1. ordered Ta₀.₇₅Nb₀.₂₅W [Pmmm, #47], neutral missing Ta atom (site 2 of 2), 32-atom supercell, referenced to the pure elements: r²SCAN formation enthalpy 5.16 eV
2. IrGe₂ [Fm-3m, #225], neutral missing Ir atom, 24-atom host supercell, Ge-rich regime: SevenNet-l3i5 (machine-learned potential) formation enthalpy 0.56 eV